Simulation summary

BaBiO(BO3) (space group Pna21) was studied in r²SCAN, where its ρ equals 6.67 g/cc, its decomposition energy (negative if stable) equals 52 meV per atom and its cohesive energy (E_coh) equals 5.47 eV atom⁻¹.
LiBeAs (space group P4/nmm, tetragonal) was studied in r²SCAN+rVV10, where its ρ equals 3.52 g/cc, its decomposition energy (negative if stable) equals -113 meV per atom and its cohesive energy (E_coh) equals 3.43 eV atom⁻¹. Experiment gives LiBeAs (P4/nmm) a density of 3.41 g/cm³ (ZrSiS type, single crystal).
Within r²SCAN+U, ZnAl2O4 spinel (space group Fd-3m, cubic) is found to have a ρ of 4.62 g/cc and a decomposition energy (negative if stable) of -66 meV per atom. As measured, ZnAl2O4 (Fd-3m) has a density of 4.62 g/cm³ (gahnite).
ThNCl (space group R-3m, rhombohedral) was studied in optB86b-vdW, where its ρ equals 7.07 g/cc and its decomposition energy (negative if stable) equals 61 meV per atom.
Ag24FeP23S24 (space group Cm, monoclinic) was studied in r²SCAN, where its ρ equals 4.58 g/cc, its decomposition energy (negative if stable) equals 69 meV per atom, its cohesive energy (E_coh) equals 3.23 eV atom⁻¹ and its electronic DOS g(EF) equals 0.00 per eV per atom.
Within r²SCAN+rVV10, Zn3Al2Se6 (space group R3, rhombohedral) is found to have a ρ of 4.65 g/cc, a decomposition energy (negative if stable) of 22 meV per atom and a cohesive energy (E_coh) of 3.51 eV atom⁻¹.
K2PdSe2 (space group Immm, orthorhombic) was studied in r²SCAN, where its ρ equals 4.20 g/cc, its decomposition energy (negative if stable) equals -54 meV per atom and its cohesive energy (E_coh) equals 3.23 eV atom⁻¹.
LuAlO3 perovskite was studied in r²SCAN+rVV10, where its ρ equals 8.39 g/cc, its decomposition energy (negative if stable) equals -8 meV per atom and its cohesive energy (E_coh) equals 7.04 eV atom⁻¹. Experimentally, it has a density of 8.34 g/cm³ (perovskite, single crystal).